Calculated properties

PdPtS<sub>2</sub> (Pmmm)
functional: DFT (r2SCAN)
r2SCAN gap without the coupling: 0.20 eV

CaSn(PO<sub>4</sub>)<sub>2</sub> (C2/m)
functional: DFT (r2SCAN)
r2SCAN gap without the coupling: 4.36 eV

ScIn<sub>3</sub>F<sub>6</sub> (Fmmm)
functional: DFT (r2SCAN)
r2SCAN gap without the coupling: 1.51 eV

ordered In<sub>0.5</sub>Al<sub>0.5</sub>S (C2/m)
functional: DFT (r2SCAN)
r2SCAN gap without the coupling: 0.79 eV

ordered Cs<sub>0.5</sub>K<sub>0.5</sub>InI<sub>4</sub> (R-3)
functional: DFT (r2SCAN)
r2SCAN gap without the coupling: 2.94 eV

Cs<sub>6</sub>AuBr<sub>2</sub>Cl<sub>3</sub> (C2/m)
functional: DFT (r2SCAN)
r2SCAN gap without the coupling: 3.78 eV

YAc(CN<sub>2</sub>)<sub>3</sub> (R3)
functional: DFT (r2SCAN)
r2SCAN gap without the coupling: 4.18 eV

KNOF<sub>2</sub> (Pnma)
functional: DFT (r2SCAN)
r2SCAN gap without the coupling: 3.77 eV

CsLaCdTe<sub>3</sub> (Cmcm)
functional: DFT (r2SCAN)
r2SCAN gap without the coupling: 2.14 eV

3R β-CuSCN
functional: DFT (r2SCAN)
r2SCAN gap without the coupling: 2.39 eV
experiment: optical gap 3.6 eV (β, p-type, absorption edge at 345 nm, diffuse reflectance)

Cs2MgI3Br (Immm)
functional: DFT (r2SCAN)
r2SCAN gap without the coupling: 3.62 eV

x-Ca2SiO4 (P21/c)
functional: DFT (r2SCAN)
r2SCAN gap without the coupling: 5.05 eV